Computed values

Sr$_{2}$Ca$_{4}$Zn$_{2}$As$_{2}$Se$_{5}$ [No. 166], neutral V$_{\mathrm{Se}}$ defect by r2SCAN+rVV10 → change in total cell magnetization due to one vacancy 0.00 Bohr magnetons
PaVO$_{5}$ [No. 14], neutral v$_{\mathrm{O}}$ defect by DFT (r2SCAN) → change in total cell magnetization due to one vacancy 2 Bohr magnetons